Within r2SCAN+rVV10, a surface Hf atom (bonded to 6 O, and to S of the adsorbate; 2.0 Å below the adsorbate-free surface's top heavy atom) beside intact adsorbed EtSH on hydroxyl-covered m-HfO<sub>2</sub>(-111) with terminal OH at 2.3/nm², bridging OH at 2.3/nm² and H<sub>2</sub>O at 2.3/nm² (adsorbate coverage of 0.76 per nm²) is found to have a smallest bond length d(Hf–O) of 2.04 Å, a max. Hf-O bond distance of 2.21 Å and a distance from surface Hf to the bonded S atom of the adsorbate of 2.87 Å.